We ran r²SCAN+rVV10 on Rb4BaSrAg2 in R3m and found that its ρ$_{calc}$ is 2.62 g/cm3, its energy relative to competing phases is 48 meV atom⁻¹, its cohesive energy is 1.81 eV per atom and its total density of states (TDOS) at E$_F$ is 0.67 per eV per atom.